Calculations on a C atom (in C4H10OSi; bonded to 2 H, C and Si) of the adsorbed product of the step O-H* + O-Si(nPr)(OMe)2* → (O)2Si(nPr)(OMe)* + MeOH (earlier: Si(nPr)(OMe)3 binds at O-H and loses OMe as MeOH) on amorphous SiO2 with a surface OH density of 4.1 nm⁻² (0.69 nm⁻² coverage) with HSE06 ΔSCF on r2SCAN+rVV10 geometries (remark: its lab check passed, but had no case like this; one small patch, and a learned potential made the glass; the surface is metastable, as it has a lower form; the product may have lower forms) yield a C 1s core ionization energy (relative to the vacuum level of the surface with no adsorbate, calibrated using one experimental peak) of 290.28 eV.